First-principles data

O at a Σ = 5 (001) twist boundary in fcc Rh, most stable site, solute coverage of 1 atom per 0.72 nm²
functional: r2SCAN
shortest O-Rh distance from the solute: 1.97 Å
Bader charge on the O solute atom: -0.85 e
Voronoi atomic volume of segregated O: 13.3 Å3